With r2SCAN, we obtain for substitutional As on the Si site at the Si-terminated CoSi2(111)/Ta-terminated WC-type TaN(0001) coincidence interface (most stable site, one solute atom per 0.86 nm², matched at 7:12 surface cells, rotated by 10.9°, TaN strained by -2.2% and -2.2%) (remark: an idealized interface, with no sites tried inside the TaN) a d_min(As-Co) at the As solute of 2.26 angstrom, a d_min(As-Ta) at the As solute of 2.54 angstrom, a d_min(As-Si) at the As solute of 2.69 angstrom, a net Bader charge of the As solute of -0.67 e and a site volume of the As solute from Voronoi tessellation of 14.5 Å3. Calculations on As replacing Si at the coincidence heterointerface of CoSi(001) in the B20 structure and the Ti-terminated (111) face of TiN (most stable site, one solute atom per 1.15 nm², matched at 6:15 surface cells, rotated by 0°, TiN strained by 1.5% and -2.4%) with r2SCAN (remark: an idealized interface, with no sites tried inside the TiN; the host has moments that may be an artifact; the interface was relaxed in a higher electronic state) yield a d_min(As-Co) at the As solute of 2.33 angstrom, a d_min(As-Ti) at the As solute of 2.58 angstrom, a d_min(As-Si) at the As solute of 2.59 angstrom, a net Bader charge of the As solute of -0.65 e and a site volume of the As solute from Voronoi tessellation of 13.2 Å3.